Computed values

r²SCAN+rVV10 run on α-cristobalite SiO2(101) with 4.9 single silanols per nm², C atom (in C7H9O2Si; bonded to 3 H and O) of the adsorbed product of the step O-SiPh(OMe)2* + H2O → O-SiPh(OH)(OMe)* + MeOH (earlier: SiPh(OMe)3 binds at O-H and loses OMe as MeOH), coverage 0.61 per nm² (remark: the product may have lower forms) finished: bond length C-H = 1.09 Å, bond length C-O = 1.44 Å, height above the adsorbate-free surface's top heavy atom = 1.6 Å